| Compound | Space group | System | Functional | Remark | Result |
|---|---|---|---|---|---|
| TaN (tantalum(III) nitride) | Fm-3m | isolated 3.08 nm thick (100) slab, 14-monolayer film, J ∥ [001], 300 K | r²SCAN | not checked against measurements; partly reconstructed from the ideal cut | ballistic conductance per width (Fermi level shifted by -0.2 eV) 48.5 G₀/nm; ballistic conductance per width (Fermi level shifted by -0.1 eV) 50.3 G₀/nm; ballistic conductance per width (Fermi level shifted by +0.1 eV) 51.2 G₀/nm; ballistic conductance per width (Fermi level shifted by +0.2 eV) 50.7 G₀/nm |
| non-crystalline Ga-Zn oxide of metal composition Ga:Zn = 2:1 | - | Ga atom (bonded to 5 O at 1.82 to 2.22 Å), defect-free, melt-quenched sample 3 | HSE06 on r2SCAN geometries | such values missed their lab check; a learned potential made the glass | quadrupole coupling C_Q of ⁷¹Ga -19.6 MHz |
| rutile tin(IV) oxide | - | defect pair of a Zn substitutional on Sn and a F substitutional on O (Zn$_{\mathrm{Sn}}$–F$_{\mathrm{O}}$), lowest formation energy configuration for each q | HSE06 | not checked against measurements | transition level above valence band (0/-1) 0.96 eV; pressure coefficient of the transition level's height above the valence band (0/-1) -3 meV/GPa; pressure coefficient of the transition level's depth below the conduction band (0/-1) 58 meV/GPa |
| gas-phase dissociative electron attachment e⁻ + Mo(C2Me2)(CO)5 → Mo(CO)5⁻ + MeC≡CMe | - | C2Me2: 2-butyne | PBE0-D3(BJ)//ωB97X-D3(BJ) | not checked against measurements | thermochemical threshold energy at 0 K -0.90 eV |